DFT results

crystal  space group  method  Voigt–Reuss–Hill shear modulus [GPa]  VRH Young's modulus [GPa]  ν_H  polycrystalline longitudinal elastic wave velocity v_l [km/s]  shear sound speed (polycrystalline) [km/s]  Debye temperature from elastic wave velocities [K]
PbSn5Se6  C2/m  PBEsol  31.91  80.32  0.259  3.848  2.196  243.2